Calculated properties

compound, case, theory, remark, sum of the Bader charges of the atoms from the gas phase at the TS [e], total Bader charge of the gas-derived atoms in the adsorbed product state [e]
bare a-Al2O3, "etch step CH3Cl(g) → CH3 (on 1 O) + Cl (on 1 Al), with the surface's O-Al and O-Al formed, and O-Al parted (CH3Cl breaking its C-Cl bond), 1.11 nm² cell", r²SCAN+rVV10, one patch of a glass that a learned potential made; charges from the smooth valence density, -0.10, -0.21